{"compound": "O vacancy in the near-interface region of crystalline monoclinic ZrO2(001) on amorphous SiO2", "system": "5.9 Å from interface 1 on the m-ZrO2 side, 3-fold Zr-coordinated site", "method": "HISS", "remark": "one site in one model; shallow levels aren't counted", "equilibrium defect charge state for EF at the monoclinic ZrO2 VBM [e]": 2, "most stable charge state with the Fermi level at the conduction-band minimum of monoclinic ZrO2 [e]": -1}